We ran LAK with a full core hole on r2SCAN geometries on a hydroxyl's O at interstitial H (charge +1) in low-density amorphous InGaZnO4 (5.53 g/cm³) (remark: such values missed their lab check; a learned potential made the glass; some sites aren't minima in HSE06; some sites include a lasting rearrangement of the glass) and found that its O K-edge absorption centroid (528–548 eV, 1 eV broadening, calibrated to the measured ZnO peak, maximum over 16 sites) is 539.78 eV, its 1-sigma spread of the intensity-weighted mean energy of the O K-edge absorption over 16 sites is 0.22 eV, its O K-edge XANES onset energy shift with respect to the same atom in the defect-free host, 16-site average is 1.64 eV, its shift in the O K-edge onset energy relative to the same atom in the defect-free structure, lowest value among 16 sites is 0.89 eV, its highest value over 16 sites of the oxygen K-edge X-ray absorption onset shift, referenced to the same atom without the defect is 2.39 eV and its SD (1σ) of the shift in O K-edge XANES onset energy over 16 sites is 0.36 eV.